Computed values

formula & case & method & remark & result \\
\hline
TiN (100), bare & reaction [C4H9S]* + Ru(cymene)(chd) → [C4H9S]Ru(cymene)* + chd (Ru(cymene)(chd) = (1,3-cyclohexadiene)(p-cymene)ruthenium) at a full inhibitor layer of butanethiol (bound by BuSH → C4H9S* + ½ H2; 5.6 per nm²), surface cell area 1.78 nm² & optB88-vdW//r2SCAN+rVV10 & not checked against measurements; from a constrained structure, not a true saddle; its electronic state is in doubt; the reference layer relaxed to a lower form & E$_{TS}$ relative to the separated reactants 5.95 eV; E$_{TS}$ − E$_{IS}$, with the adsorbed state as initial state (IS) 6.71 eV \\
amorphous Al$_2$O$_3$ surface bearing 7.2 OH groups per nm² & reaction MoCl5 → MoCl4* + Cl* at a full inhibitor layer of octylphosphonic acid (bound by OctPO3H2 → OctPO3H2*; 4.5 per nm²), less one molecule per cell,, surface cell area 1.11 nm² & rev-vdW-DF2//r2SCAN+rVV10 & not checked against measurements; a product has no bond to the surface, and might desorb; a surface atom is drawn up, over an unknown barrier; one patch of a glass that a learned potential made; the reference layer relaxed to a lower form; the slab has a lower form & reaction energy with the products still adsorbed, referenced to the separated reactants -0.88 eV \\
bare Cu(110) & MoO2Cl2 adsorbed on a full inhibitor layer of (dimethylamino)trimethylsilane (bound by SiMe3(NMe2) → SiC5H14N* + ½ H2; 1.9 per nm²), less one molecule per cell,, 1.08 nm² cell, gas at 10 Pa & transition-state theory on rev-vdW-DF2//r2SCAN+rVV10 & not checked against measurements; with estimated vibrations & log10 of the equilibrium fractional coverage by the intact molecule at 400 °C, ignoring reactions -0.1 \\
clean Ir(111) surface & inhibitor layer of butanethiol (bound by BuSH → C4H9S* + ½ H2), surface cell area 1.59 nm² & RPBE//r2SCAN+rVV10 & r2SCAN+rVV10 missed its lab check on layers' densities and losses & ΔE per molecule added, θ = 0 → 0.6 nm⁻² -0.77 eV \\